DFT results

| Compound | Space group | Method | Result |
|---|---|---|---|
| Mg3TiZn8 | P3m1 | DFT-r2SCAN | ρλ along the worst axis 40.6 ×10⁻¹⁶ Ω m² |
| Rh4Ir2Pd | R-3m | DFT-r2SCAN | ρλ along the worst axis 7.09 ×10⁻¹⁶ Ω m² |
| Ca2RhPd3Sn4 | P-4m2 | DFT-r2SCAN | ρλ along the worst axis 59.6 ×10⁻¹⁶ Ω m² |
| Sc5NiPd2 | Pbam | DFT-r2SCAN | ρλ along the worst axis 31.3 ×10⁻¹⁶ Ω m² |
| Pt2RhAl | Fmmm | DFT-r2SCAN | ρλ along the worst axis 16.4 ×10⁻¹⁶ Ω m² |
| TiRh2Sn2 | Pmmn | DFT-r2SCAN | ρλ along the worst axis 105 ×10⁻¹⁶ Ω m²; spin polarization P of the electric current 19 % |
| Cu3MgFe2O8 | R-3m | r2SCAN+U | ρλ along the worst axis 53.7 ×10⁻¹⁶ Ω m²; spin polarization P of the electric current 100 % |
| La3Co2Ge4 | C2/m | DFT-r2SCAN | ρλ along the worst axis 51.6 ×10⁻¹⁶ Ω m² |
| Ni4Se3S | Pmn2_1 | DFT-r2SCAN | ρλ along the worst axis 37.6 ×10⁻¹⁶ Ω m² |
| ScZr2Fe9 | R-3m | DFT-r2SCAN | ρλ along the worst axis 30.8 ×10⁻¹⁶ Ω m²; spin polarization P of the electric current 14 % |
| Mg4Pt3Au | P4/mmm | DFT-r2SCAN | ρλ along the worst axis 15.1 ×10⁻¹⁶ Ω m² |
| FeCoGa2 | P4/mmm | DFT-r2SCAN | ρλ along the worst axis 26.3 ×10⁻¹⁶ Ω m² |
| La2TiPd3Sn4 | P-4m2 | DFT-r2SCAN | ρλ along the worst axis 79.4 ×10⁻¹⁶ Ω m² |
| Rb2TlSb2 | C2/m | r2SCAN+rVV10 | ρλ along the worst axis 90.6 ×10⁻¹⁶ Ω m² |
| DyCoGe | Pnma | DFT-r2SCAN | ρλ along the worst axis 51.4 ×10⁻¹⁶ Ω m² |
| Y4AgSe2S | P2/m | DFT-r2SCAN | ρλ along the worst axis 25.7 ×10⁻¹⁶ Ω m² |
| Hf6CrRu5 | Immm | DFT-r2SCAN | ρλ along the worst axis 27.2 ×10⁻¹⁶ Ω m²; spin polarization P of the electric current 18 % |
| Ac3SiSe2 | Immm | r2SCAN+rVV10 | ρλ along the worst axis 33.5 ×10⁻¹⁶ Ω m² |
| YAl | Pbcm | DFT-r2SCAN | ρλ along the worst axis 55.0 ×10⁻¹⁶ Ω m² |
| FeAsS | Pmn2_1 | DFT-r2SCAN | ρλ along the worst axis 204 ×10⁻¹⁶ Ω m² |
| Hf4PtGa | P4/mcc | DFT-r2SCAN | ρλ along the worst axis 20.0 ×10⁻¹⁶ Ω m²; spin polarization P of the electric current 6 % |
| Sc4CoPt2 | R-3m | DFT-r2SCAN | ρλ along the worst axis 20.1 ×10⁻¹⁶ Ω m² |
| Ti6Pd5Sb | Cmmm | DFT-r2SCAN | ρλ along the worst axis 17.9 ×10⁻¹⁶ Ω m² |
| HfNiGa | P-62m | DFT-r2SCAN | ρλ along the worst axis 364 ×10⁻¹⁶ Ω m² |
| La2Ag2SnSi | P3m1 | DFT-r2SCAN | ρλ along the worst axis 285 ×10⁻¹⁶ Ω m² |
| ScZr11 | P6/mmm | DFT-r2SCAN | ρλ along the worst axis 23.8 ×10⁻¹⁶ Ω m² |
| Ti2Ni3Pd3 | Pmmm | DFT-r2SCAN | ρλ along the worst axis 37.0 ×10⁻¹⁶ Ω m² |
| Zr4AlC2P | P-6m2 | DFT-r2SCAN | ρλ along the worst axis 107 ×10⁻¹⁶ Ω m² |
| LaPtGe | P-6m2 | DFT-r2SCAN | ρλ along the worst axis 20.2 ×10⁻¹⁶ Ω m² |
| Fe3Sn2Ge | P6/mmm | DFT-r2SCAN | ρλ along the worst axis 17.9 ×10⁻¹⁶ Ω m²; spin polarization P of the electric current 46 % |
| Ca2Ag4Zn3In | P-4m2 | DFT-r2SCAN | ρλ along the worst axis 30.3 ×10⁻¹⁶ Ω m² |
| Pd2Cu2Ag3 | Cmmm | DFT-r2SCAN | ρλ along the worst axis 14.5 ×10⁻¹⁶ Ω m² |